Calculated properties

| Crystal | Space group | System | Theory | Surface formation energy [J/m^2] |
|---|---|---|---|---|
| cubic GaCoMo | F4̄3m, cubic | (110)-oriented surface, film 11.8 angstroms in thickness | r2SCAN+rVV10 | 3.00 |